RhNiCuGa intermetallic (F4̄3m, cubic), (110) slab, 6.1 Å thick / optB88-vdW / electron work function: 4.90 eV
ordered ZnSe₀.₃₇₅Te₀.₆₂₅ (P3m1, trigonal), Sb substitutional on Te (SbTe) (site 5 of 5), site fraction 1/15 / r2SCAN meta-GGA (remark: doubtful) / total spin magnetic moment of the cell: 0.427 μ_B / largest local spin magnetic moment μ_spin: 0.080 μ_B